Simulation summary

## LaTeF (P4/nmm)
B3PW91 results
calculated band gap: 1.8 eV

## Al₂InNAs₂ (#44), -0.75% equibiaxial strain in (100)
GGA-PBEsol results
remark: doubtful: the gap is so narrow that the bands may be crossed or inverted
calculated band gap: 0.1 eV

## Ag2CdGeS2Se2 (Fmm2), on the lattice of Ag2CdSnS2Se2
GGA-PBEsol results
calculated band gap: 0.0 eV

## TaAs (tantalum arsenide) (#109), external pressure of 4 GPa
mBJ results
calculated band gap: 0.0 eV

## Ag₂GeTe₃ (#36), same cell size and shape as Ag₂SiTe₃
r2SCANh results
calculated band gap: 0.8 eV
observed: unstrained Ag2GeTe3 (phase not stated): band gap = 0.25 eV (electrical)

## Ba-Mg-Sn compound Ba₄MgSn (#123)
HISS results
calculated band gap: 0.0 eV

## BaAlGaB2O7 (R3), +2.4% uniaxial strain along [11-20], other dimensions held
HSE results
calculated band gap: 6.0 eV

## magnesium cobalt antimonide MgCoSb (#216)
HSE results
calculated band gap: 0.0 eV

## Nb-Ru-Ag compound Nb₃Ru₄Ag (#139), same cell size and shape as Nb₃Ru₄Cu
optB88-vdW results
calculated band gap: 0.0 eV

## copper silicide Cu₂Si (#225), same cell size and shape as Cu₂Ge
HSE results
calculated band gap: 0.0 eV

## cadmium indium antimonide Cd₉InSb₂ (#164)
HSE results
calculated band gap: 0.0 eV

## cesium strontium aluminum iodide CsSrAlI₆ (#149)
M05 results
calculated band gap: 4.2 eV

## Nb₅TaAsSb₅ (#44)
HSE results
calculated band gap: 0.0 eV

## thallium potassium gallium fluoride Tl₂KGaF₆ (#225)
DD-r2SCANH results
calculated band gap: 7.7 eV

## TaRu2Sb (P4/mmm), on the lattice of HfRu2Sb
MN15-L results
calculated band gap: 0.0 eV

## CsKO2Cl (Cm)
HSEsol+SOC results
calculated band gap: 0.0 eV